At the MACE-MPA-0+D3(BJ) (machine-learned potential) level, ordered SnSe₀.₇₅S₁.₂₅ (No. 8) shows a bulk modulus of 35 GPa.